DFT results

PBEsol ΔSCF on r2SCAN+rVV10 geometries predicts that a surface Cu atom (bonded to 9 Cu, and to I of the adsorbate; level with the adsorbate-free surface's top heavy atom; one of 3 alike) beside reacted HI (split into I (on Cu) and H (on Cu)) on bare Cu(111) slab (coverage 1.14 per nm²) (remark: its lab check passed, but had no case like this; other products may be lower) has a Cu 2p3/2 binding energy (referenced to the Fermi level, calibrated to one measured line) of 932.70 eV and a Cu 2p3/2 core-level shift with respect to the substrate line of -0.11 eV.